* Sc<sub>3</sub>Mg<sub>4</sub>Al (P4mm, no. 99): r2SCAN density 2.45 g/cm³, energy above competing phases 30 meV/atom, cohesive energy 2.95 eV/atom, states at Fermi level 0.59 per eV per atom
* AuAl<sub>7</sub>W<sub>12</sub>O<sub>48</sub> (P1, no. 1): r2SCAN density 5.31 g/cm³, energy above competing phases 46 meV/atom, cohesive energy 6.27 eV/atom
* pyrite-type GeN<sub>2</sub> (Pa-3, no. 205): r2SCAN+rVV10 density 6.57 g/cm³, energy above competing phases 272 meV/atom, cohesive energy 4.46 eV/atom
* LaGeBO5 (P3121): r2SCAN density 5.16 g/cm³, energy above competing phases 7 meV/atom, cohesive energy 6.26 eV/atom
* V2InC (P63/mmc): PBEsol density 7.32 g/cm³, energy above competing phases -24 meV/atom, states at Fermi level 0.60 per eV per atom
* CdAlBiTe (R3m, no. 160): r2SCAN+rVV10 density 5.98 g/cm³, energy above competing phases 12 meV/atom, cohesive energy 2.78 eV/atom
* ScGe<sub>2</sub> (Cmcm, no. 63): r2SCAN+rVV10 density 5.79 g/cm³, energy above competing phases 5 meV/atom, cohesive energy 4.72 eV/atom, states at Fermi level 0.35 per eV per atom
* CuNiSe<sub>2</sub> (P-1, no. 2): r2SCAN density 6.47 g/cm³, energy above competing phases 33 meV/atom, cohesive energy 3.66 eV/atom, states at Fermi level 0.36 per eV per atom
* Ca<sub>3</sub>Cu<sub>12</sub>PdSn<sub>16</sub>O<sub>48</sub> (Fmm2, no. 42): HSE06 density 6.75 g/cm³, energy above competing phases 49 meV/atom
* Cd<sub>8</sub>Ge<sub>7</sub>SiP<sub>16</sub> (I-4, no. 82), NSP calculation: r2SCANh density 4.52 g/cm³
* CePd5As (R-3): r2SCAN density 10.13 g/cm³, energy above competing phases 15 meV/atom, cohesive energy 4.56 eV/atom, states at Fermi level 0.48 per eV per atom
* Bi<sub>25</sub>O<sub>38</sub> (P1, no. 1): r2SCAN+rVV10 density 9.09 g/cm³, energy above competing phases 36 meV/atom, cohesive energy 4.03 eV/atom
* Y15Pt16AuP16 (Fmm2), no spin: r2SCAN density 9.41 g/cm³, cohesive energy 5.81 eV/atom, states at Fermi level 0.331 per eV per atom
* BaAg<sub>5</sub> (P6/mmm, no. 191): r2SCAN density 8.26 g/cm³, energy above competing phases -10 meV/atom, cohesive energy 2.89 eV/atom, states at Fermi level 0.56 per eV per atom
* Re3B (C2/m), no spin: r2SCAN density 19.18 g/cm³, cohesive energy 7.31 eV/atom, states at Fermi level 0.507 per eV per atom; vs measured: Re3B (orthorhombic, Cmcm): density = 19.36 g/cm³ (theoretical density from lattice)
* Nb20Si12C (P-31m), no spin: r2SCAN density 7.04 g/cm³, cohesive energy 6.52 eV/atom, states at Fermi level 0.422 per eV per atom